We ran r2SCAN on Hf on Y's site next to interstitial O in cubic Y2O3 (Ia-3) (charge -2, C1 symmetry, atom: the defect's O, with 1 Hf, 3 Y and 6 O as neighbours) and found that its largest eigenvalue of the on-site force-constant matrix (all other atoms held fixed) is 18.4 eV/Å², its second-largest eigenvalue of the single-atom Hessian (all other atoms frozen) is 14.9 eV/Å² and its smallest eigenvalue of the on-site force-constant matrix with all other atoms held fixed is 10.5 eV/Å².

When interstitial Al in alpha-Al2O3 (R-3c) (charge +3, S6 symmetry, atom: the defect's Al, with 6 O and 2 Al as neighbours) is calculated with r2SCAN, the largest eigenvalue of the on-site force-constant matrix (all other atoms held fixed) is 42.3 eV/Å², the second-largest eigenvalue of the single-atom Hessian (all other atoms frozen) is 24.0 eV/Å² and the smallest eigenvalue of the on-site force-constant matrix with all other atoms held fixed is 24.0 eV/Å².

When B on Si's site next to a vacancy of C in 3C-SiC (F-43m) (3C polytype, charge +1, C3v symmetry, atom: the defect's B, with 3 C as neighbours) is calculated with r2SCAN, the largest eigenvalue of the on-site force-constant matrix (all other atoms held fixed) is 22.6 eV/Å², the second-largest eigenvalue of the single-atom Hessian (all other atoms frozen) is 22.5 eV/Å² and the smallest eigenvalue of the on-site force-constant matrix with all other atoms held fixed is 14.8 eV/Å².

We ran r2SCAN on a complex of C substituting for O and Sr substituting for Zr in monoclinic zirconium oxide (charge -2, at a 4-fold site of O, C1 symmetry, atom: the defect's C, with 1 O, 3 Zr and 1 Sr as neighbours) (remark: the structure may be metastable in r2SCAN) and found that its largest eigenvalue of the on-site force-constant matrix (all other atoms held fixed) is 30.2 eV/Å², its second-largest eigenvalue of the single-atom Hessian (all other atoms frozen) is 16.2 eV/Å² and its smallest eigenvalue of the on-site force-constant matrix with all other atoms held fixed is 10.9 eV/Å².

When a complex of N substituting for O and P substituting for Si in hafnium orthosilicate (HfSiO4) (I4_1/amd, no. 141) (charge +1, Cs symmetry, atom: the defect's P, with 3 O and 1 N as neighbours) is calculated with r2SCAN, the largest eigenvalue of the on-site force-constant matrix (all other atoms held fixed) is 69.5 eV/Å², the second-largest eigenvalue of the single-atom Hessian (all other atoms frozen) is 54.5 eV/Å² and the smallest eigenvalue of the on-site force-constant matrix with all other atoms held fixed is 49.9 eV/Å².

When a complex of a N self-interstitial and a N self-interstitial in wurtzite aluminium nitride (charge +1, C1 symmetry, atom: one of the defect's two N, with 2 N and 2 Al as neighbours) is calculated with r2SCAN, the largest eigenvalue of the on-site force-constant matrix (all other atoms held fixed) is 59.5 eV/Å², the second-largest eigenvalue of the single-atom Hessian (all other atoms frozen) is 41.5 eV/Å² and the smallest eigenvalue of the on-site force-constant matrix with all other atoms held fixed is 5.55 eV/Å².

We ran r2SCAN on S on Si's site in zinc-blende SiGe (F-43m) (an ordered alloy, charge +1, Td symmetry, atom: the defect's S, with 4 Ge as neighbours) (remark: the cell may be too small) and found that its largest eigenvalue of the on-site force-constant matrix (all other atoms held fixed) is 4.63 eV/Å², its second-largest eigenvalue of the single-atom Hessian (all other atoms frozen) is 4.58 eV/Å² and its smallest eigenvalue of the on-site force-constant matrix with all other atoms held fixed is 4.57 eV/Å².

We ran r2SCAN on a complex of La substituting for Hf and the H interstitial in m-hafnium dioxide (charge +1, C1 symmetry, atom: the defect's H, with 1 O, 1 Hf and 1 La as neighbours) and found that its largest eigenvalue of the on-site force-constant matrix (all other atoms held fixed) is 42.9 eV/Å², its second-largest eigenvalue of the single-atom Hessian (all other atoms frozen) is 2.59 eV/Å², its smallest eigenvalue of the on-site force-constant matrix with all other atoms held fixed is 1.84 eV/Å² and its harmonic zero-point energy difference (H minus D) is 87 meV.

We ran r2SCAN on a complex of C substituting for As and the As vacancy in zincblende gallium(III) arsenide (F-43m, no. 216) (charge +2, Cs symmetry, atom: the defect's C, with 4 Ga as neighbours) and found that its largest eigenvalue of the on-site force-constant matrix (all other atoms held fixed) is 16.3 eV/Å², its second-largest eigenvalue of the single-atom Hessian (all other atoms frozen) is 13.7 eV/Å² and its smallest eigenvalue of the on-site force-constant matrix with all other atoms held fixed is 10.8 eV/Å².

When a complex of C substituting for O and Li substituting for Ga in β-gallia (charge +2, at a 6-fold site of Ga, 3-fold site of O and a 4-fold site of O, C1 symmetry, atom: the defect's C, with 2 O, 1 Ga and 1 Li as neighbours) is calculated with r2SCAN (remark: the structure may be metastable in r2SCAN), the largest eigenvalue of the on-site force-constant matrix (all other atoms held fixed) is 56.2 eV/Å², the second-largest eigenvalue of the single-atom Hessian (all other atoms frozen) is 47.4 eV/Å² and the smallest eigenvalue of the on-site force-constant matrix with all other atoms held fixed is 11.1 eV/Å².

When a complex of O substituting for Se and the H interstitial in 2H-tungsten(IV) selenide (2H polytype, at the measured lattice, charge +1, C3v symmetry, atom: the defect's H, with 1 O as neighbours) is calculated with r2SCAN, the largest eigenvalue of the on-site force-constant matrix (all other atoms held fixed) is 45.8 eV/Å², the second-largest eigenvalue of the single-atom Hessian (all other atoms frozen) is 2.15 eV/Å², the smallest eigenvalue of the on-site force-constant matrix with all other atoms held fixed is 2.14 eV/Å² and the harmonic zero-point energy difference (H minus D) is 89 meV.